- monoclinic HfO2(001) between TaC(001) electrodes, Hf atom (bonded to 4 O at 1.88 to 2.28 Å and 1 Ta at 3.08 Å; 3.0 Å into the monoclinic HfO2(001) from the electrode's outer plane) in a stack: PBEsol ΔSCF on r2SCAN geometries (remark: atoms' shifts narrowly missed their lab check; one small model of the interface; a final state screened by an electron from the metal, up to 1 eV under the poorly screened one; the oxide's binding energies are probably too high) Hf 4f BE shift vs. HfF4(g) (solid from E_F, gas from E_vac) -9.04 eV
- zinc-blende Si0.5Ge0.5, V_Si–B_Si complex, an ordered alloy, charge 0, spin 1/2, about Cs symmetry, nucleus: Si with 4 Ge at 2.40 to 2.41 Å, 6.11 Å from the atom with the most spin, mean of 2 alike: r2SCAN on HSE06 geometries (remark: the isotropic part lacks core polarization) Fermi-contact hyperfine coupling a for silicon-29 -13.5 MHz, axial component b of the ²⁹Si hyperfine tensor (A∥ = a + 2b) -2.43 MHz
- the Σ31 (7-32)[11-2] symmetric tilt grain boundary in diamond-cubic Si: r²SCAN (remark: may depend on the cell's size) minimum Si-Si separation 2.29 angstrom
- amorphous In-Zn mixed oxide with a molar In-to-Zn ratio of 1:5, In atom (bonded to 4 O and 1 H; to 5 O without the defect; 1.98 Å from the defect) at an O vacancy holding one H (charge +1; as H on metal; the missing O was bonded to 1 In and 4 Zn; nearest metals Zn at 1.8 Å, Zn at 2.2 Å, In at 2.2 Å, Zn at 2.6 Å and Zn at 2.7 Å): LAK on r2SCAN geometries (remark: such values missed their lab check, which had only other elements; a learned potential made the glass) C_Q(¹¹⁵In) 207 MHz
- amorphous InGaZnO4 of low density (4.75 g/cm³), Zn atom (with a share of the trapped electrons; neighbours O at 1.83 and 1.87 Å; nearest metal In at 2.59 Å; 2.25 Å from the defect) at an O vacancy (charge 0; the missing O was bonded to 2 In and 1 Zn; nearest metals In at 1.8 Å, Zn at 2.2 Å, In at 2.5 Å, Ga at 3.3 Å and In at 3.6 Å): r²SCAN (remark: a learned potential made the glass; includes a lasting rearrangement of the glass) number of s electrons gained within the atom's sphere on introducing the defect 0.07
- a-In2O3, In atom (bonded to 5 O; 3.22 Å from the defect) at interstitial H (charge -1; as a hydroxyl; nearest metals In at 2.6 Å, In at 2.7 Å, In at 3.0 Å, In at 3.1 Å and In at 3.2 Å): HSE06 on r2SCAN geometries (remark: such values missed their lab check, which had only other elements; a learned potential made the glass; it may ionize in a larger cell; metals trap two of the electrons, and in HSE06 such forms are almost never as stable as charge +1; includes a lasting rearrangement of the glass) C_Q(¹¹⁵In) 278 MHz
- gaseous WHCp2Cl: ωB97X-D3(BJ) dipole moment μ 4.78 D
- gas-phase AlFI fragmenting into AlF and atomic iodine: PBE0-D3(BJ)//ωB97X-D3(BJ) (remark: not checked against measurements) energy required to break the bond at T = 0 K 1.64 eV
- gas-phase dissociative ionization e⁻ + PGMEA → CH3OCH2CH(CH3)OCO⁺ (as loosely held pieces) + CH3 + 2 e⁻, parent molecule: 1-methoxy-2-propyl acetate: ωB97M-V//ωB97X-D3(BJ) thermochemical onset at 0 K 9.90 eV
- corundum-type gallium(III) oxide, Fe_Ga, with the pure elements as reservoirs: rev-vdW-DF2 with HSE06 band edges (remark: not checked against measurements) E_form (E_F at midgap) 1.84 eV, stable charge state q at midgap E_F 0.00 e
- clean (111) surface of copper, full inhibitor layer of iodoethane (bound by EtI → C2H5* + I*), 1.48 nm² cell, 2.7 molecules per nm²: r2SCAN+rVV10 widest opening diameter with the most weakly bound molecule removed 5.1 angstrom, van der Waals surface coverage 0.83, largest opening diameter 1.5 angstrom, mean top-atom height of the adsorbed molecules above the surface 3.8 angstrom
- reaction of H3O⁺(aq) with the B2O3 model cluster B(OH)2-OB(OH)2 that hydrolyzes the B–O bond, 3 further explicit waters, etchant at 1 mol/L, associative path: LC-ωPBE-D3(BJ)/SMD//B3LYP-D4 (remark: this method missed its lab check; the change with temperature is unreliable; probably too high, as the hydronium must stay beside the bond) log10 k (Eyring, per bond, k in s⁻¹, 80 °C, 1 M etchant) 1.3, log10 k (Eyring, per bond, k in s⁻¹, 160 °C, 1 M etchant) 1.6
- gas-phase electron-impact dissociative ionization e + BF3(NH3) → BF3⁺ + NH3 + 2e: PBE0-D3(BJ)//ωB97X-D3(BJ) (remark: not checked against measurements) thermochemical onset at 0 K 15.94 eV
- gas-phase reaction Ga(CH3)3 + N2H4 → Ga(NH2NH)(CH3)2 + CH4: CCSD(T)//ωB97X-D3(BJ) (remark: the same calculation in ωB97M-V missed its lab check on activation energies; its basis overbinds saddles with such heavy atoms, so the barrier is probably too low) activation enthalpy at 298 K relative to the separated reactants on the singlet surface 60.7 kJ/mol
- gas-phase dissociation RhCp(CO)(OH2)⁻ (in loosely held pieces) → RhCp(CO)⁻ + H2O: ωB97M-V//ωB97X-D3(BJ) (remark: not checked against measurements) dissociation energy at 0 K 0.46 eV
- silicon carbodiimide nitride (Si2CN4) in Aea2, Ge_C: DD-RSH-CAM (remark: this charge state isn't settled) nearest-neighbour Ge–N distance, charge state +2 1.72 angstrom, displacement of Ge from the lattice site in charge state +2 0.96 angstrom, nearest-neighbour Ge–N distance, charge state +1 1.67 angstrom, displacement of Ge from the lattice site in charge state +1 1.01 angstrom, nearest-neighbour Ge–N distance, charge state 0 1.63 angstrom, displacement of Ge from the lattice site in charge state 0 0.15 angstrom
- gas-phase DEA reaction CHFClBr + e⁻ → CHFBr⁻ + Cl: PBE0-D3(BJ)//ωB97X-D3(BJ) (remark: not checked against measurements) thermochemical onset at 0 K 2.20 eV
- gas-phase DEA reaction CuClBr + e⁻ → CuCl⁻ + Br: PBE0-D3(BJ)//ωB97X-D3(BJ) (remark: not checked against measurements; the double hybrid and the other functionals disagree) thermochemical onset at 0 K 0.94 eV
- the reaction CHCHCCH* + O* → CHCHCC* + OH* on Ru(10-15): rev-vdW-DF2 (remark: this method missed its lab check) E_a relative to separately adsorbed reactants 1.34 eV
- thermal ALD of Rh on Rh(111) from Rh(MeCp)(chd), then N2H4, doses: 10 Pa for 2 s then 100 Pa for 10 s, with 5 s purges, chd: 1,3-cyclohexadiene: a mean-field microkinetic model on RPBE//rev-vdW-DF2 (worse than guessing on published processes) (remark: this model missed its lab check; the model has no sink for the precursor's carbon, so any that stays limits growth; no growth of Rh; that may be false, as this functional puts deposition too far uphill) net Rh atom uptake per ALD cycle at 100 °C 0.00 atoms/nm², net Rh atom uptake per ALD cycle at 200 °C 0.00 atoms/nm², net Rh atom uptake per ALD cycle at 300 °C 0.00 atoms/nm², net Rh atom uptake per ALD cycle at 400 °C 0.00 atoms/nm²
- the aqueous cleavage of the B-O bond of B(OH)2-OSi(OH)3 (a cluster model of borosilicate glass) by H2PO4⁻, 3 further explicit waters, etchant at 1 mol/L, associative path: r2SCAN-D4/SMD//B3LYP-D4 (remark: this method missed its lab check; in ωB97M-V/SMD it lies below a neighboring minimum, so is no barrier from that side) Gibbs free energy change from the isolated reactants to the second transition state (hydrogen transfer) at 25 °C 21.5 kJ/mol, G_rel of the 3rd TS (B-O bond-breaking step, T = 25 °C, zero at isolated reactants) 26.9 kJ/mol
- gaseous GaMe2(dmp), name: (3-dimethylaminopropyl)dimethylgallium: r2SCAN-D4//ωB97X-D3(BJ) (remark: not checked against measurements) ionization energy without geometry relaxation 8.00 eV, ionization energy (adiabatic) 7.08 eV
- aqueous cleavage of the B-N bond of B(OH)2-NHB(NH2)2 (a cluster model of boron nitride) by water (helped by H3PO4), 3 further explicit waters, etchant at 1 mol/L, an alternative to the lowest path found, associative path: PBE0-D3(BJ)/SMD//B3LYP-D4 (remark: this method missed its lab check) Gibbs free energy barrier at 25 °C (largest rise from the reactants or any preceding minimum) 48.7 kJ/mol
- the gas-phase dissociative ionization e⁻ + SnMe(OMe)2 → SnMe(OMe) + OCH3⁺ (rearranged) + 2 e⁻: B2GP-PLYP-D3(BJ)//ωB97X-D3(BJ) (remark: not checked against measurements) thermochemical onset at 0 K 8.96 eV